{"formula": "amorphous InGaZnO4", "case": "Ga atom (neighbours O at 1.84, 1.85 and 1.89 Å; nearest metal Zn at 2.90 Å; 1.97 Å from the defect) with the most spin in its sphere at an O vacancy holding one H (charge 0; as H on metal; the missing O was bonded to 1 In, 1 Ga and 2 Zn; nearest metals Ga at 2.0 Å, Zn at 2.2 Å, In at 2.3 Å, Zn at 2.4 Å and In at 3.5 Å)", "xc": "HSE06 on r2SCAN geometries", "remark": "a learned potential made the glass; it may ionize in a larger cell; this form is never the stable one in HSE06", "net s spin on the atom (in its PAW sphere) [electrons]": 0.175, "net p spin on the atom (in its PAW sphere) [electrons]": 0.119, "net d spin on the atom (in its PAW sphere) [electrons]": 0.003}
{"formula": "amorphous In-Ga-Zn-O (In:Ga:Zn = 1:1:4)", "case": "In atom (neighbours O at 2.07, 2.13, 2.15, 2.16 and 2.36 Å; nearest metal Zn at 3.03 Å; 4.94 Å from the defect) at an O vacancy (charge +1; the missing O was bonded to 4 Zn; nearest metals Zn at 1.8 Å, Zn at 2.1 Å, Zn at 3.1 Å, Zn at 3.2 Å and In at 3.4 Å)", "xc": "HSE06 on r2SCAN geometries", "remark": "a learned potential made the glass; it may ionize in a larger cell; this form is never the stable one in HSE06", "net s spin on the atom (in its PAW sphere) [electrons]": 0.004, "net p spin on the atom (in its PAW sphere) [electrons]": 0.001, "net d spin on the atom (in its PAW sphere) [electrons]": 0.000}
{"formula": "amorphous In-Ga-Zn-O (In:Ga:Zn = 4:2:3)", "case": "O atom (neighbours Zn at 1.98 Å (which has 4 O), Zn at 2.03 Å (4 O), In at 2.10 Å (3 O), In at 2.17 Å (4 O); 2.88 Å from the defect) at an O vacancy holding one H (charge 0; as H on metal; the missing O was bonded to 2 In and 1 Zn; nearest metals Zn at 1.8 Å, In at 1.8 Å, In at 3.3 Å, Ga at 3.5 Å and In at 3.5 Å)", "xc": "HSE06 on r2SCAN geometries", "remark": "a learned potential made the glass; it may ionize in a larger cell; this form is never the stable one in HSE06", "net s spin on the atom (in its PAW sphere) [electrons]": 0.009, "net p spin on the atom (in its PAW sphere) [electrons]": 0.065}
{"formula": "a-Ga-Zn-O (cation ratio Ga:Zn = 5:1)", "case": "H atom (neighbours Zn at 1.73 Å (which has 3 O), Ga at 1.81 Å (3 O); nearest O at 2.55 and 2.77 Å) at an O vacancy holding one H (charge 0; as H on metal; the missing O was bonded to 2 Ga and 1 Zn; nearest metals Ga at 1.6 Å, Ga at 1.9 Å, Zn at 2.3 Å, Ga at 3.0 Å and Ga at 3.3 Å)", "xc": "r2SCAN", "remark": "a learned potential made the glass; this form is never the stable one in HSE06", "net s spin on the atom (in its PAW sphere) [electrons]": 0.069}
{"formula": "a-Ga-Zn-O (cation ratio Ga:Zn = 1:1)", "case": "Ga atom (neighbours O at 1.83, 1.84 and 1.85 Å; H at 1.66 Å; nearest metal Ga at 3.05 Å; 1.66 Å from the defect) at an O vacancy holding one H (charge 0; as H on metal; the missing O was bonded to 3 Ga; nearest metals Ga at 1.6 Å, Ga at 2.0 Å, Ga at 2.1 Å, Zn at 3.2 Å and Zn at 3.3 Å)", "xc": "LAK on r2SCAN geometries", "remark": "a learned potential made the glass; it may ionize in a larger cell; this form is never the stable one in HSE06", "net s spin on the atom (in its PAW sphere) [electrons]": 0.033, "net p spin on the atom (in its PAW sphere) [electrons]": 0.050, "net d spin on the atom (in its PAW sphere) [electrons]": 0.010}
{"formula": "amorphous In-Ga-Zn-O (In:Ga:Zn = 2:3:1)", "case": "Zn atom (neighbours O at 1.96, 1.99, 2.04 and 2.18 Å; nearest metal Ga at 2.85 Å; 5.02 Å from the defect) at an O vacancy (charge +1; the missing O was bonded to 1 In and 2 Ga; nearest metals In at 1.4 Å, Ga at 2.0 Å, Ga at 2.4 Å, In at 3.3 Å and Zn at 3.5 Å)", "xc": "r2SCAN", "remark": "a learned potential made the glass; this form is never the stable one in HSE06", "net s spin on the atom (in its PAW sphere) [electrons]": 0.002, "net p spin on the atom (in its PAW sphere) [electrons]": 0.001, "net d spin on the atom (in its PAW sphere) [electrons]": 0.001}
{"formula": "a-Ga-Zn-O (cation ratio Ga:Zn = 1:5)", "case": "O atom (neighbours Ga at 1.81 Å (which has 4 O), Zn at 1.93 Å (3 O), Zn at 1.96 Å (4 O); 2.93 Å from the defect) at an O vacancy (charge +1; the missing O was bonded to 1 Ga and 3 Zn; nearest metals Ga at 1.7 Å, Zn at 2.0 Å, Zn at 2.6 Å, Zn at 2.8 Å and Ga at 3.2 Å)", "xc": "r2SCAN", "remark": "a learned potential made the glass; this form is never the stable one in HSE06", "net s spin on the atom (in its PAW sphere) [electrons]": 0.003, "net p spin on the atom (in its PAW sphere) [electrons]": 0.040}
{"formula": "amorphous In-Ga-Zn oxide (In:Ga:Zn = 3:2:1)", "case": "O atom (neighbours Zn at 1.96 Å (which has 3 O), In at 2.12 Å (5 O), In at 2.25 Å (5 O), In at 2.26 Å (6 O); 2.36 Å from the defect) at an O vacancy holding one H (charge 0; as H on metal; the missing O was bonded to 1 In, 1 Ga and 2 Zn; nearest metals Zn at 1.9 Å, Ga at 1.9 Å, Zn at 2.4 Å, In at 2.4 Å and Ga at 2.6 Å)", "xc": "HSE06 on r2SCAN geometries", "remark": "a learned potential made the glass; this form is never the stable one in HSE06", "net s spin on the atom (in its PAW sphere) [electrons]": 0.004, "net p spin on the atom (in its PAW sphere) [electrons]": 0.050}
{"formula": "amorphous In-Ga-Zn-O (In:Ga:Zn = 1:3:6)", "case": "O atom (neighbours Ga at 1.83 Å (which has 4 O), Zn at 1.89 Å (4 O), In at 2.08 Å (3 O); 3.51 Å from the defect) at an O vacancy holding one H (charge 0; as H on metal; the missing O was bonded to 4 Zn; nearest metals Zn at 1.8 Å, Zn at 2.2 Å, Zn at 2.8 Å, Zn at 2.9 Å and In at 3.4 Å)", "xc": "HSE06 on r2SCAN geometries", "remark": "a learned potential made the glass; it may ionize in a larger cell; this form is never the stable one in HSE06", "net s spin on the atom (in its PAW sphere) [electrons]": 0.012, "net p spin on the atom (in its PAW sphere) [electrons]": 0.059}
{"formula": "a-In-Ga-O (cation ratio In:Ga = 3:1)", "case": "In atom (neighbours O at 2.08, 2.12, 2.15, 2.20 and 2.43 Å; nearest metal Ga at 3.12 Å; 2.33 Å from the defect) at an O vacancy with one H 2.6 Å away (charge 0; as H on metal; the missing O was bonded to 2 In and 1 Ga; the metals nearest to the vacant site are Ga at 1.9 Å, In at 2.3 Å, In at 2.3 Å, Ga at 3.0 Å and In at 3.4 Å)", "xc": "r2SCAN", "remark": "a learned potential made the glass; this form is never the stable one in HSE06", "net s spin on the atom (in its PAW sphere) [electrons]": 0.007, "net p spin on the atom (in its PAW sphere) [electrons]": 0.006, "net d spin on the atom (in its PAW sphere) [electrons]": 0.003}
{"formula": "a-In-Ga-O (cation ratio In:Ga = 1:1)", "case": "Ga atom (neighbours O at 1.86, 1.90, 1.99 and 2.11 Å; nearest metal Ga at 2.92 Å; 1.92 Å from the defect) with the most spin in its sphere at an O vacancy with one H 3.1 Å away (charge 0; as H on metal; the missing O was bonded to 1 In and 2 Ga; the metals nearest to the vacant site are Ga at 1.9 Å, Ga at 2.2 Å, In at 2.2 Å, Ga at 2.6 Å and Ga at 3.5 Å)", "xc": "LAK on r2SCAN geometries", "remark": "a learned potential made the glass; it may ionize in a larger cell; this form is never the stable one in HSE06", "net s spin on the atom (in its PAW sphere) [electrons]": 0.100, "net p spin on the atom (in its PAW sphere) [electrons]": 0.087, "net d spin on the atom (in its PAW sphere) [electrons]": 0.003}
{"formula": "amorphous In-Ga-Zn-O (In:Ga:Zn = 2:1:3)", "case": "H atom (neighbours Zn at 1.65 Å (which has 3 O), Ga at 1.77 Å (4 O); nearest O at 2.52 and 2.54 Å) at an O vacancy with one H 3.5 Å away (charge 0; as H on metal; the missing O was bonded to 1 Ga and 3 Zn; the metals nearest to the vacant site are Zn at 1.6 Å, Zn at 2.0 Å, Zn at 2.0 Å, Zn at 2.2 Å and Zn at 3.2 Å)", "xc": "LAK on r2SCAN geometries", "remark": "a learned potential made the glass; this form is never the stable one in HSE06", "net s spin on the atom (in its PAW sphere) [electrons]": 0.000}
{"formula": "a-In-Zn-O (cation ratio In:Zn = 2:1)", "case": "In atom (neighbours O at 2.09, 2.14, 2.15, 2.25 and 2.33 Å; nearest metal Zn at 3.09 Å; 2.21 Å from the defect) at an O vacancy with one H 3.1 Å away (charge 0; as H on metal; the missing O was bonded to 3 In and 1 Zn; the metals nearest to the vacant site are In at 1.8 Å, In at 2.2 Å, In at 2.2 Å, In at 3.4 Å and In at 3.5 Å)", "xc": "HSE06 on r2SCAN geometries", "remark": "a learned potential made the glass; the structure isn't a minimum in HSE06; this form is never the stable one in HSE06", "net s spin on the atom (in its PAW sphere) [electrons]": 0.007, "net p spin on the atom (in its PAW sphere) [electrons]": 0.006, "net d spin on the atom (in its PAW sphere) [electrons]": 0.004}
{"formula": "amorphous In-Ga-Zn-O (In:Ga:Zn = 4:1:1)", "case": "In atom (neighbours O at 2.04, 2.08, 2.15, 2.17 and 2.19 Å; nearest metal Ga at 2.99 Å; 4.38 Å from the defect) at an O vacancy with one H 3.5 Å away (charge 0; as H on metal; the missing O was bonded to 2 In, 1 Ga and 1 Zn; the metals nearest to the vacant site are Zn at 1.9 Å, In at 1.9 Å, Zn at 2.7 Å, In at 2.7 Å and In at 3.5 Å)", "xc": "r2SCAN", "remark": "a learned potential made the glass; it may ionize in a larger cell; this form is never the stable one in HSE06", "net s spin on the atom (in its PAW sphere) [electrons]": 0.002, "net p spin on the atom (in its PAW sphere) [electrons]": 0.001, "net d spin on the atom (in its PAW sphere) [electrons]": 0.000}
{"formula": "amorphous In-Ga oxide (In:Ga = 1:2)", "case": "In atom (neighbours O at 2.10, 2.11, 2.12, 2.13, 2.21 and 2.40 Å; nearest metal Ga at 3.13 Å; 4.81 Å from the defect) at an O vacancy (charge +1; the missing O was bonded to 1 In and 2 Ga; nearest metals Ga at 1.6 Å, In at 1.8 Å, Ga at 2.6 Å, Ga at 3.3 Å and In at 3.4 Å)", "xc": "r2SCAN", "remark": "a learned potential made the glass; this form is never the stable one in HSE06", "net s spin on the atom (in its PAW sphere) [electrons]": 0.002, "net p spin on the atom (in its PAW sphere) [electrons]": 0.002, "net d spin on the atom (in its PAW sphere) [electrons]": 0.001}
{"formula": "amorphous In-Zn oxide (In:Zn = 1:2)", "case": "H atom (neighbours Zn at 1.64 Å (which has 3 O), Zn at 1.73 Å (3 O); nearest O at 2.58 and 2.68 Å) at an O vacancy with one H 3.9 Å away (charge 0; as H on metal; the missing O was bonded to 1 In and 3 Zn; the metals nearest to the vacant site are In at 1.9 Å, Zn at 1.9 Å, In at 2.4 Å, In at 2.6 Å and Zn at 3.2 Å)", "xc": "LAK on r2SCAN geometries", "remark": "a learned potential made the glass; it may ionize in a larger cell; this form is never the stable one in HSE06", "net s spin on the atom (in its PAW sphere) [electrons]": 0.002}
{"formula": "a-Ga-Zn-O (cation ratio Ga:Zn = 2:1)", "case": "Ga atom (neighbours O at 1.88, 1.92, 1.99 and 2.00 Å; nearest metal Ga at 2.91 Å; 1.65 Å from the defect) with the most spin in its sphere at an O vacancy (charge +1; the missing O was bonded to 2 Ga and 1 Zn; nearest metals Ga at 1.6 Å, Zn at 1.8 Å, Ga at 3.1 Å, Zn at 3.3 Å and Ga at 3.5 Å)", "xc": "LAK on r2SCAN geometries", "remark": "a learned potential made the glass; this form is never the stable one in HSE06", "net s spin on the atom (in its PAW sphere) [electrons]": 0.113, "net p spin on the atom (in its PAW sphere) [electrons]": 0.079, "net d spin on the atom (in its PAW sphere) [electrons]": 0.006}
{"formula": "a-Ga-Zn-O (cation ratio Ga:Zn = 1:2)", "case": "O atom (neighbours Ga at 1.82 Å (which has 3 O), Zn at 1.92 Å (4 O), Zn at 1.96 Å (4 O); 3.38 Å from the defect) at an O vacancy holding one H (charge 0; as H on metal; the missing O was bonded to 1 Ga and 2 Zn; nearest metals Zn at 1.7 Å, Ga at 1.9 Å, Zn at 2.3 Å, Zn at 3.2 Å and Zn at 3.4 Å)", "xc": "HSE06 on r2SCAN geometries", "remark": "a learned potential made the glass; it may ionize in a larger cell; this form is never the stable one in HSE06", "net s spin on the atom (in its PAW sphere) [electrons]": 0.006, "net p spin on the atom (in its PAW sphere) [electrons]": 0.062}
{"formula": "amorphous In-Ga-Zn-O (In:Ga:Zn = 2:1:2)", "case": "O atom (neighbours Zn at 1.91 Å (which has 3 O), In at 2.23 Å (6 O), In at 2.24 Å (6 O); 2.44 Å from the defect) at an O vacancy with one H 3.3 Å away (charge 0; as H on metal; the missing O was bonded to 1 In, 1 Ga and 1 Zn; the metals nearest to the vacant site are In at 1.7 Å, Zn at 2.1 Å, In at 2.2 Å, Ga at 3.4 Å and In at 3.5 Å)", "xc": "HSE06 on r2SCAN geometries", "remark": "a learned potential made the glass; this form is never the stable one in HSE06", "net s spin on the atom (in its PAW sphere) [electrons]": 0.003, "net p spin on the atom (in its PAW sphere) [electrons]": 0.043}
{"formula": "amorphous In-Ga-Zn-O (In:Ga:Zn = 1:4:1)", "case": "Ga atom (neighbours O at 1.86, 1.93, 1.94, 2.04 and 2.26 Å; H at 1.85 Å; nearest metal Zn at 2.84 Å; 1.85 Å from the defect) at an O vacancy holding one H (charge 0; as H on metal; the missing O was bonded to 2 Ga; nearest metals Ga at 1.7 Å, Ga at 2.1 Å, Ga at 2.7 Å, Zn at 2.8 Å and Zn at 3.1 Å)", "xc": "LAK on r2SCAN geometries", "remark": "a learned potential made the glass; it may ionize in a larger cell; this form is never the stable one in HSE06", "net s spin on the atom (in its PAW sphere) [electrons]": 0.016, "net p spin on the atom (in its PAW sphere) [electrons]": 0.021, "net d spin on the atom (in its PAW sphere) [electrons]": 0.008}
{"formula": "a-In-Ga-O (cation ratio In:Ga = 2:1)", "case": "In atom (neighbours O at 2.12, 2.13, 2.20, 2.29, 2.31 and 2.46 Å; nearest metal Ga at 3.15 Å; 2.14 Å from the defect) at an O vacancy (charge +1; the missing O was bonded to 2 In and 1 Ga; nearest metals Ga at 1.8 Å, In at 2.1 Å, In at 2.3 Å, In at 3.2 Å and Ga at 3.3 Å)", "xc": "r2SCAN", "remark": "a learned potential made the glass; the structure isn't a minimum in HSE06; it may ionize in a larger cell; this form is never the stable one in HSE06", "net s spin on the atom (in its PAW sphere) [electrons]": 0.023, "net p spin on the atom (in its PAW sphere) [electrons]": 0.015, "net d spin on the atom (in its PAW sphere) [electrons]": 0.004}
{"formula": "a-In-Zn-O (cation ratio In:Zn = 5:1)", "case": "O atom (neighbours In at 2.15 Å (which has 6 O), In at 2.18 Å (4 O), In at 2.20 Å (5 O), In at 2.22 Å (6 O); 3.3 Å from the defect) at an O vacancy with one H 2.5 Å away (charge 0; as H on metal; the missing O was bonded to 3 In and 1 Zn; the metals nearest to the vacant site are In at 2.0 Å, In at 2.4 Å, In at 2.5 Å, In at 2.5 Å and Zn at 3.7 Å)", "xc": "HSE06 on r2SCAN geometries", "remark": "a learned potential made the glass; it may ionize in a larger cell; this form is never the stable one in HSE06", "net s spin on the atom (in its PAW sphere) [electrons]": 0.005, "net p spin on the atom (in its PAW sphere) [electrons]": 0.041}
{"formula": "amorphous In-Ga-Zn oxide (In:Ga:Zn = 2:1:1)", "case": "In atom (neighbours O at 2.05, 2.12, 2.12 and 2.14 Å; nearest metal Ga at 2.97 Å; 1.92 Å from the defect) at an O vacancy with one H 3.2 Å away (charge 0; as H on metal; the missing O was bonded to 2 Ga and 1 Zn; the metals nearest to the vacant site are Ga at 1.8 Å, In at 1.9 Å, Zn at 1.9 Å, Ga at 3.2 Å and Ga at 3.3 Å)", "xc": "LAK on r2SCAN geometries", "remark": "a learned potential made the glass; this form is never the stable one in HSE06", "net s spin on the atom (in its PAW sphere) [electrons]": 0.024, "net p spin on the atom (in its PAW sphere) [electrons]": 0.037, "net d spin on the atom (in its PAW sphere) [electrons]": 0.015}
{"formula": "a-In-Zn-O (cation ratio In:Zn = 1:5)", "case": "O atom (neighbours Zn at 1.87 Å (which has 3 O), Zn at 1.95 Å (3 O), Zn at 1.98 Å (4 O); 3.16 Å from the defect) at an O vacancy with one H 2.0 Å away (charge 0; as H on metal; the missing O was bonded to 4 Zn; the metals nearest to the vacant site are Zn at 1.9 Å, Zn at 1.9 Å, Zn at 2.3 Å, Zn at 2.4 Å and Zn at 3.4 Å)", "xc": "r2SCAN", "remark": "a learned potential made the glass; it may ionize in a larger cell; this form is never the stable one in HSE06", "net s spin on the atom (in its PAW sphere) [electrons]": 0.008, "net p spin on the atom (in its PAW sphere) [electrons]": 0.058}
{"formula": "amorphous In-Ga-Zn-O (In:Ga:Zn = 3:1:1)", "case": "In atom (neighbours O at 2.13, 2.16, 2.19, 2.20, 2.22 and 2.53 Å; nearest metal Zn at 3.24 Å; 5.16 Å from the defect) at an O vacancy holding one H (charge 0; as H on metal; the missing O was bonded to 2 In and 1 Zn; nearest metals In at 1.9 Å, Zn at 2.0 Å, In at 2.5 Å, Ga at 3.3 Å and In at 3.5 Å)", "xc": "HSE06 on r2SCAN geometries", "remark": "a learned potential made the glass; it may ionize in a larger cell; this form is never the stable one in HSE06", "net s spin on the atom (in its PAW sphere) [electrons]": 0.004, "net p spin on the atom (in its PAW sphere) [electrons]": 0.002, "net d spin on the atom (in its PAW sphere) [electrons]": 0.000}
{"formula": "amorphous In-Ga-Zn-O (In:Ga:Zn = 1:1:2)", "case": "O atom (neighbours Ga at 1.87 Å (which has 4 O), Zn at 1.90 Å (3 O), In at 2.25 Å (6 O); 3.27 Å from the defect) at an O vacancy holding one H (charge 0; as H on metal; the missing O was bonded to 1 In, 1 Ga and 2 Zn; nearest metals In at 1.6 Å, Zn at 2.3 Å, Zn at 2.4 Å, Ga at 2.4 Å and Ga at 3.5 Å)", "xc": "LAK on r2SCAN geometries", "remark": "a learned potential made the glass; this form is never the stable one in HSE06", "net s spin on the atom (in its PAW sphere) [electrons]": 0.004, "net p spin on the atom (in its PAW sphere) [electrons]": 0.061}
{"formula": "amorphous In-Ga-Zn-O (In:Ga:Zn = 1:2:1)", "case": "Zn atom (neighbours O at 1.93, 1.93 and 2.08 Å; nearest metal Ga at 2.81 Å; 2.14 Å from the defect) at an O vacancy with one H 2.0 Å away (charge 0; as H on metal; the missing O was bonded to 2 Ga and 1 Zn; the metals nearest to the vacant site are Ga at 1.6 Å, Zn at 2.1 Å, Ga at 2.3 Å, Ga at 3.1 Å and Zn at 3.1 Å)", "xc": "LAK on r2SCAN geometries", "remark": "a learned potential made the glass; this form is never the stable one in HSE06", "net s spin on the atom (in its PAW sphere) [electrons]": 0.050, "net p spin on the atom (in its PAW sphere) [electrons]": 0.053, "net d spin on the atom (in its PAW sphere) [electrons]": 0.011}
{"formula": "a-In-Ga-O (cation ratio In:Ga = 1:5)", "case": "Ga atom (neighbours O at 1.85, 1.85, 1.87, 2.02 and 2.35 Å; nearest metal Ga at 2.76 Å; 4.1 Å from the defect) at an O vacancy with one H 2.1 Å away (charge 0; as H on metal; the missing O was bonded to 3 Ga; the metals nearest to the vacant site are Ga at 1.7 Å, Ga at 2.2 Å, Ga at 2.4 Å, Ga at 3.2 Å and Ga at 3.4 Å)", "xc": "r2SCAN", "remark": "a learned potential made the glass; this form is never the stable one in HSE06", "net s spin on the atom (in its PAW sphere) [electrons]": 0.003, "net p spin on the atom (in its PAW sphere) [electrons]": 0.002, "net d spin on the atom (in its PAW sphere) [electrons]": 0.000}